Simulation summary

r²SCAN predicts that PrAgSb2 (P4/nmm) has a ΔE$_f$ of -0.8 eV/atom.
r²SCAN gives Hg3SbS4Cl (P63mc) a ΔE$_f$ of -0.4 eV/atom.
GGA-PBEsol gives tetragonal Sc$_3$Be$_4$Si$_2$B$_2$ (I4/mmm) a ΔE$_f$ of -0.5 eV/atom.
HSE06 predicts that Na2HgI4 (P-4m2) has a ΔE$_f$ of -1.0 eV/atom.
vdW-DF3-opt2 gives orthorhombic Cs$_2$NaAlP$_2$ (Ibam) a ΔE$_f$ of -0.6 eV/atom.
r²SCAN predicts that cubic HfTaZn$_4$ (F$\bar{4}$3m) has a ΔE$_f$ of -0.2 eV/atom.
r²SCAN+rVV10 predicts that tetragonal Na$_3$Cl (P4/mmm) has a ΔE$_f$ of -0.9 eV/atom.
r²SCAN gives orthorhombic Nd$_6$Ti$_8$O$_{25}$ (Cmc2$_1$) a ΔE$_f$ of -3.5 eV/atom.
r²SCAN predicts that YMg3Bi3 (R3m) has a ΔE$_f$ of -0.5 eV/atom.
r²SCAN gives tetragonal ThCoC (P4$_2$/mmc) a ΔE$_f$ of -0.3 eV/atom.
r²SCAN+rVV10 gives monoclinic Tl$_2$SnS$_3$ (C2/m) a ΔE$_f$ of -0.5 eV/atom.
HSE06 predicts that orthorhombic Na$_2$Ca$_3$AuSb$_3$ (Amm2) has a ΔE$_f$ of -0.9 eV/atom.
r²SCAN+rVV10 gives hexagonal LuSi$_2$ (P6/mmm) a ΔE$_f$ of -0.5 eV/atom.
r²SCAN+rVV10 gives cubic CrSeI (F$\bar{4}$3m) a ΔE$_f$ of -0.7 eV/atom.
r²SCAN gives rhombohedral CaSiH (R$\bar{3}$m) a ΔE$_f$ of -0.5 eV/atom.
r²SCAN+rVV10 gives HgZnGeSe4 (P-42c) a ΔE$_f$ of -0.4 eV/atom.
r²SCAN gives Rb2CdO2 (Pbcn) a ΔE$_f$ of -1.2 eV/atom.
r²SCAN predicts that monoclinic CaGa$_2$GeO$_6$ (P2$_1$/c) has a ΔE$_f$ of -2.3 eV/atom.
r²SCAN predicts that orthorhombic LiAg (Pnma) has a ΔE$_f$ of -0.2 eV/atom.
r²SCAN+rVV10 gives rhombohedral TlSmSe$_2$ (R$\bar{3}$m) a ΔE$_f$ of -1.6 eV/atom.
r²SCAN gives BaUO2Br6 (P21) a ΔE$_f$ of -1.9 eV/atom.
r²SCAN predicts that hexagonal Ra$_3$Hg (P6$_3$/mmc) has a ΔE$_f$ of -0.1 eV/atom.
r²SCAN gives Li2RhP2 (Cmce) a ΔE$_f$ of -0.8 eV/atom.
r²SCAN gives BaMn2Sb2 (P-3m1) a ΔE$_f$ of -0.7 eV/atom.